Crystal; Symmetry; Functional; ΔEf [eV atom⁻¹]
InTiO; P1; r²SCAN; -1.81